Calculated properties

PBEsol gives Gd2CuPtAl8Ge4 (space group C2/m) a net magnetic moment of 0.88 μB/atom. r2SCAN gives the (110) surface of MoGaO4 (space group I41md) (6.9 Å film) a net magnetic moment of 0.17 μB/atom.